crystal; space group; system; theory; remark; defect formation energy [eV]
Ba2Si3O8; P21; neutral Si vacancy, site 2a at 0.15 0.93 0.89, Si-rich; r²SCAN; -; 11.8
AuLaSb; P6_3/mmc; neutral antimony-site vacancy (V_Sb), Sb-rich; r2SCAN+rVV10; ends as Au on Sb's site, 4.7 Å from a vacancy of Au; 2.0
Y4ScRu5; P4/mmm; neutral Y vacancy, site 2g at 0 0 0.19, Y-rich; r²SCAN; ends as Ru on Y's site beside a vacancy of Ru; 1.8
Ba4Ti11O26; P1; neutral Ti vacancy, site 1a at 0.12 0.87 0.32, Ti-rich; r²SCAN; -; 11.3
ScSiSe3; R-3; neutral scandium-site vacancy (V_Sc), Sc-rich; r2SCAN+rVV10; ends as another defect, in which one Si atom has moved into the empty site; 6.9
Au3Cu; Pm-3m; neutral gold-site vacancy (V_Au), Au-rich; r²SCAN; ends as Cu on Au's site, 4.9 Å from a vacancy of Cu; 0.3
IrBi3O7; P-1; neutral iridium-site vacancy (V_Ir), site 1b at 0 0 0.5, Ir-rich; r²SCAN; ends as Bi on Ir's site beside a vacancy of Bi; 3.8
alpha-TeO2; P41212; neutral Te vacancy, Te-rich; r²SCAN; -; 5.4